Simulation summary

At the r²SCAN+U shifted to the HSE06 gap level, V7O13 [P1, #1] shows a long-wavelength index of refraction of 3.17, a high-frequency relative permittivity of 10.1, a n at 589 nm of 3.03, a Δn (long-wavelength limit) of 0.289, a birefringence value (Δn) at λ = 589 nm of 0.308 and an energy at which direct absorption first reaches 1 per micrometre of 1.26 eV.
According to r²SCAN+SOC, Na2(SH)(SeH) [Pmc21, #26] has a spin-splitting energy ΔE (VB) of 0.00 meV and a spin-splitting energy ΔE (CB) of 0.00 meV.
According to r²SCAN+U+rVV10, CrGe2F6 [C2/c, #15] has an average Bader volume per Cr atom of 12.9 Å³, an average Bader volume per Ge atom of 22.0 Å³ and an average Bader volume per F atom of 14.6 Å³.
At the DFT-HSE06 level, MgNiRhO4 [Imma, #74] shows a size of the largest magnetic moment inside any nickel atomic sphere of 1.63 Bohr magnetons and a size of the largest magnetic moment inside any rhodium atomic sphere of 0.53 Bohr magnetons.
At the DFT-r2SCAN level, cubic Laves phase ZrIr2 shows a bare Drude plasma energy of 4.86 eV, a lowest plasmon energy of 15.75 eV, a Q_LSP (−ε′/ε″) at 633 nm of 0.05, a solar absorptance at zero transmittance of 34 %, a luminous transmittance T_lum for a 10 nm thin film of 9 % and an average interband ε₂ between 800 and 2500 nm of 43.
According to DFT-r2SCAN, Ir2Ta9S6 [P-62m] has an imaginary dielectric function ε2 (interband only) at 0.5 eV of 47, an imaginary dielectric function ε2 (interband only) at 0.75 eV of 38, an imaginary dielectric function ε2 (interband only) at 1 eV of 24, an imaginary dielectric function ε2 (interband only) at 1.25 eV of 20, an imaginary dielectric function ε2 (interband only) at 1.5 eV of 20 and an imaginary dielectric function ε2 (interband only) at 2 eV of 21.
According to DFT-HSE06, Rb4UBr7 [C2/m, #12] has a computed bandgap energy of 2.65 eV.
At the r²SCAN+rVV10 level, C8H10N4O5 [P-1, #2] shows a computed minimum direct band gap of 2.90 eV.